Compound	Space group	Functional	Theoretical electronic band gap [eV]	expt.
elpasolite Rb2KInF6	-	r2SCAN	6.27	-
BeCdSn2As4	I-42m	HSE06	0.67	-
La5ZnI4	I4/m	r²SCAN+rVV10	0.00	-
zinc-blende MgSe	F-43m	HSE06	3.67	band gap 4.0 eV (zincblende)
SbPO4	P2_1/m	HSE06	5.46	-
Li6TaNbTe8	P-4m2	r2SCAN	1.79	-
Sr3TaSb3O	Pnma	HSE06	1.40	-
AlSb3O6	Cmc2_1	r²SCANh	4.19	-
Li2MgGeTe4	I-4	HSEsol	1.88	-
Be2InSbN4	Pmn2_1	HSE06	2.70	-
HfBi2H	R3m	optB86b-vdW	0.00	-
NaMg2Al6VSi6O19(BO3)3(OH)3	Cm	HSE06	3.26	-